DFT results

- bixbyite Sc₂O₃, chromium replacing scandium, Wyckoff 8a site, 6-fold coordinated by O, mean neighbour distance 2.12 Å: DFT (r2SCAN) distance from the Cr atom to its nearest neighbour, O (charge +3) 1.83 Å, displacement of the Cr atom from the lattice site (charge +3) 0.02 Å, distance from the Cr atom to its nearest neighbour, O (charge +1) 1.91 Å, displacement of the Cr atom from the lattice site (charge +1) 0.00 Å